Crystal & Case & Theory & Remark & Result \\
\hline
AlH(CH3) adsorbed on Al-terminated RuAl(100) precovered with 2.5 Me-amd per nm² & 1.61 nm² cell, Me-amd: N,N'-dimethylacetamidinate & rev-vdW-DF2 & - & shortest Al-Al bond length at the adsorbate/surface interface 2.53 angstrom; d(Al_ads–Ru_surf), shortest 2.56 angstrom; d(H_ads–Al_surf), shortest 1.78 angstrom; d(Al–C) in the adsorbate 2.01 angstrom; r_max(C–H), adsorbate-internal bonds 1.11 angstrom; d(Al–H) in the adsorbate 1.75 angstrom \\
Al(C2H5)2Cp adsorbed on Al-terminated D023-ZrAl3(110) & - & rev-vdW-DF2 & some starts fell apart, so it may be short-lived & shortest Al-Al bond length at the adsorbate/surface interface 2.72 angstrom; d(Al_ads–Zr_surf), shortest 2.99 angstrom; d(C_ads–Al_surf), shortest 2.44 angstrom; r_max(Al–C), adsorbate-internal bonds 2.18 angstrom; longest carbon-carbon bond length in the adsorbate 1.54 angstrom \\
AlI3 adsorbed on Al/Sc-terminated Al3Sc(111) precovered with 2.5 Me-amd per nm² & 2.03 nm² cell, Me-amd: N,N'-dimethylacetamidinate & rev-vdW-DF2 & an adsorbed state may be short-lived; it may split as it lands & shortest Al-Al bond length at the adsorbate/surface interface 2.55 angstrom; d(Al_ads–Sc_surf), shortest 3.27 angstrom; d(I_ads–Sc_surf), shortest 3.14 angstrom; d(I_ads–Al_surf), shortest 3.24 angstrom; r_max(Al–I), adsorbate-internal bonds 2.80 angstrom \\
Al(N(CH3)2)Cp adsorbed on Al-terminated NiAl(100) & - & rev-vdW-DF2 & an adsorbate's ring lies on the surface, and has nearly left its metal & shortest Al-Al bond length at the adsorbate/surface interface 2.55 angstrom; d(N_ads–Al_surf), shortest 2.01 angstrom; d(C_ads–Al_surf), shortest 2.02 angstrom; d(Al–N) in the adsorbate 1.97 angstrom; d(C–N) in the adsorbate 1.48 angstrom; longest carbon-carbon bond length in the adsorbate 1.57 angstrom \\
AlH(N(CH3)3)* on Al-terminated Ni2Al3(10-11) & - & rev-vdW-DF2 & - & shortest Al-Al bond length at the adsorbate/surface interface 2.61 angstrom; d(H_ads–Al_surf), shortest 1.77 angstrom; d(Al–N) in the adsorbate 2.09 angstrom; d(C–N) in the adsorbate 1.48 angstrom; d(Al–H) in the adsorbate 1.74 angstrom \\
Al(N(CH3)2)3 adsorbed on Al-terminated θ-CuAl2(001) precovered with 2.2 acac per nm² & 1.83 nm² cell, acac: acetylacetonate & rev-vdW-DF2 & the surface itself rearranges; the layer rearranges into a higher form than its reference, and a lower one may exist; the layer has a lower arrangement that the search missed & shortest Al-Al bond length at the adsorbate/surface interface 2.61 angstrom; d(N_ads–Al_surf), shortest 2.03 angstrom; r_max(Al–N), adsorbate-internal bonds 1.96 angstrom; r_max(C–N), adsorbate-internal bonds 1.48 angstrom \\
AlH(CH3) adsorbed on the N(CH3)2-precovered Al-terminated Al3Ta(110) surface (3.6 N(CH3)2/nm²) & periodic surface cell of 1.4 square nanometres & rev-vdW-DF2 & an adsorbed state may be short-lived & shortest Al-Al bond length at the adsorbate/surface interface 2.66 angstrom; d(Al_ads–Ta_surf), shortest 2.84 angstrom; d(H_ads–Al_surf), shortest 1.73 angstrom; d(Al–C) in the adsorbate 2.02 angstrom; d(C–H) in the adsorbate 1.10 angstrom; d(Al–H) in the adsorbate 1.81 angstrom \\
Al(CH3)3 adsorbed on Mo(110) precovered with 14.3 Al per nm² & 1.12 nm² cell & rev-vdW-DF2 & an adsorbed state may be short-lived & shortest Al-Al bond length at the adsorbate/surface interface 2.90 angstrom; r_max(Al–C), adsorbate-internal bonds 2.01 angstrom \\